## WPt3CuAg (space group I4/mmm)
DFT (LDA) results
density of states within about 0.4 eV of the Fermi level: 0.651 states/eV per atom

## Ti4IrAu (space group P4/mmm), (110) surface, 4.3 Å film
r2SCAN+SOC results
work function: 4.15 eV

## CsK$_4$H$_5$ (space group C2/m)
DFT (r2SCAN) results
volume: 24.6 Å³ per atom

## BaPb$_3$O$_4$ (space group Pm)
WC results
remark: doubtful: it includes the strain energy of another functional's geometry
formation energy: -1.51 eV per atom

## Fe$_3$Co$_2$ (space group P4/mmm)
SevenNet-l3i5 (machine-learned potential) results
formation energy: -0.08 eV per atom

## MnFe$_3$PtPd, (110)-cut slab, about 8 Å thick (on the ordered crystal's own axes), with Ni for the outermost Mn
DFT (r2SCAN) results
density of states within about 0.2 eV of the Fermi level: 0.609 states/eV per atom
spin polarisation near the Fermi level: -53.45 %
largest spin moment on one atom: 3.675 μB

## PbCdSnS$_3$(11-20) surface (space group P3m1), 8.1 Å film
hybrid DFT (HSE06) results
mean distance to the nearest neighbour: 2.591 Å
distance between the film's outermost nuclei: 7.022 Å
shortest distance between two atoms: 2.518 Å

## Ni$_8$Sb(001) surface (space group I4/mmm), 3.6 Å film
MVS results
net magnetic moment: 0.54 μB per atom

## Hf$_2$Co$_4$Ga$_3$(001) surface (space group C2/m), 7.8 Å film
hybrid DFT (HSE06) results
remark: doubtful: it includes the strain energy of another functional's geometry
surface energy: 1.49 J/m²

## Ca$_2$Ag$_5$Zn$_2$ (space group P4/mmm), neutral Ca self-interstitial (Ca$_{\mathrm{i}}$), 36-atom cell, from the pure elements
r2SCAN+SOC results
remark: doubtful: it includes the strain energy of another functional's geometry
formation energy: 1.39 eV

## Ta2NbMo8 (space group C2/m)
DFT (r2SCAN) results
formation energy: -0.11 eV per atom

## Pd$_2$CoNiSn$_8$ (space group I4/mmm)
DFT (r2SCAN) results
density of states within about 0.4 eV of the Fermi level: 0.396 states/eV per atom

## TlCu$_3$Se$_2$(100) surface (space group C2/m), 13.8 Å film
hybrid DFT (HSE06) results
electron affinity: 3.39 eV

## Hg$_3$S$_2$Se(010) surface (space group Cc), 12.7 Å film
HISS results
ionization potential: 6.25 eV

## Y$_3$PdZn$_2$ (space group P4/mmm)
r2SCAN+SOC results
formation energy: -0.58 eV per atom

## chalcopyrite ZnGeP$_2$ (space group I-42d), substitutional Co on the Ge site (Co$_{\mathrm{Ge}}$), 1 in 8
DFT (LDA) results
remark: doubtful: the moment doesn't fit the electron count, so bands are partly filled on this k-mesh
net spin moment of the cell: 0.780 μB
largest spin moment on one atom: 0.468 μB

## Fe2P-type Pd$_2$Ge, substitutional Bi on the Ge site (Bi$_{\mathrm{Ge}}$) (site 1 of 2), 5.56% Bi
DFT (PBEsol) results
density of states within about 0.4 eV of the Fermi level: 0.225 states/eV per atom

## Sn$_3$Si$_5$Ge$_8$ (space group R3m)
DFT (PBEsol) results
density of states within about 0.4 eV of the Fermi level: 0.098 states/eV per atom

## Sc$_2$PdCu$_2$(101) surface (space group P4/mbm), 12.3 Å film
PET-OMat-S (machine-learned potential) results
surface energy: 1.25 J/m²

## VSiSb(100) surface (space group P4/nmm), 5.3 Å film
DFT (LDA) results
remark: doubtful: it includes the strain energy of another functional's geometry
surface energy: 1.98 J/m²

## CuAg$_3$Pb$_2$Te$_6$ (space group P1)
hybrid DFT (HSE06) results
remark: doubtful: it includes the strain energy of another functional's geometry
formation energy: -0.14 eV per atom

## Cu$_2$InAlTe$_4$(100) surface (space group I-42m), 9.1 Å film
HISS results
ionization potential: 5.23 eV

## Ag$_6$SiGeTe$_8$ (space group Pm)
SG4 results
density of states within about 0.4 eV of the Fermi level: 0.513 states/eV per atom

## MnCoB$_2$ (space group Pmc2$_1$), neutral vacant B site (Va$_{\mathrm{B}}$) (site 1 of 2), 32-atom cell, from the pure elements
r2SCAN+rVV10 results
remark: doubtful: it includes the strain energy of another functional's geometry
formation energy: 0.95 eV